| compound | functional | remark | W-Br distance (broken bond, in the product) [Å] | W-Br Mayer bond order (broken bond, in the product) | W-Si distance (new bond in the product) [Å] | W-Si Mayer bond order (new bond in the product) | Si-Br distance (new bond in the product) [Å] | Si-Br Mayer bond order (new bond in the product) |
|---|---|---|---|---|---|---|---|---|
| vapor-phase SiHCl insertion into a bond of WBr5 producing W(SiHBrCl)Br4 | ωB97X-D3(BJ) | the bond is only partly broken in the product | 2.81 | 0.37 | 2.49 | 0.84 | 2.25 | 0.98 |